Calculated properties

Formula, Space group, Method, Remark, Result
Rb2ZrCl2F4, C2/m, r2SCAN + SOC, -, VB spin splitting 0.00 meV; valence-band linear Rashba/Dresselhaus spin-splitting coefficient 0.00 eV Å; CB spin splitting 0.00 meV; spin-splitting parameter α of the conduction band 0.00 eV Å
VScCa2O6, #14, DFT-r2SCAN, -, conduction-band effective mass 1.30 m0
La21Fe8C12Bi7, #225, DFT-r2SCAN, -, net spin moment 0.0 μB/atom
Y8C3NS4, R-3m, DFT-r2SCAN, -, mean atoms-in-molecules (AIM) basin volume for Y 14.2 Å^3; mean atoms-in-molecules (AIM) basin volume for C 20.6 Å^3; mean atoms-in-molecules (AIM) basin volume for N 18.3 Å^3; mean atoms-in-molecules (AIM) basin volume for S 26.1 Å^3
AlBa3O, #221, r2SCAN+rVV10, -, K_0 37 GPa
LaMg2Ag, Cmcm, DFT-r2SCAN, -, mean atoms-in-molecules (AIM) basin volume for La 28.4 Å^3; mean atoms-in-molecules (AIM) basin volume for Mg 14.6 Å^3; mean atoms-in-molecules (AIM) basin volume for Ag 43.8 Å^3
HeZn6O6, #200, DFT-r2SCAN, -, atomic volume 13 Å^3/atom
MnNdRbTe3, #63, r2SCAN+rVV10, 4f levels left out, distance to the convex hull 2 meV atom⁻¹; density 5.17 g/cm3; total mag. moment w/o 4f contribution 0.00 μB per formula unit; formation energy E_f calculated with spin–orbit coupling (SOC) -1.298 eV per atom
AlGaMn6, #123, DFT-r2SCAN, -, average partial charge on manganese by Bader partitioning 0.00 e; average partial charge on gallium by Bader partitioning -0.56 e; average partial charge on aluminum by Bader partitioning 0.56 e
InTi4GeN2, #187, DFT-r2SCAN, -, ΔE_f -1.3 eV per atom
NbAg3F8, #21, r2SCAN+rVV10 shifted to the HSE06 gap, -, refractive index along the a axis at 589 nm 1.59; refractive index n along [010] at λ = 589 nm 1.61; n_c(589 nm) 1.69
Sc11Pt4Al9, Cmmm, DFT-r2SCAN, -, unscreened plasma energy of the conduction electrons 2.98 eV; smallest principal Drude plasma energy ħω_p 1.67 eV; first (lowest) plasmon energy 13.74 eV; quasi-static Q_LSPR (−ε_1/ε_2) at 633 nm 0.00; solar absorptance α_s (opaque) 42 %; light transmittance τ_v of a 10 nm layer 21 %